DFT results

We ran r2SCAN meta-GGA on Mn at the (10-12)[1-210] symmetric tilt grain boundary of hcp Ru (substituting for Ru 3.4 Å from the boundary plane, one solute atom per 0.69 nm²) (remark: this method missed its lab check) and found that its dopant or impurity segregation energy, bulk Ru substitutional site as zero (negative if trapped) is -0.09 eV.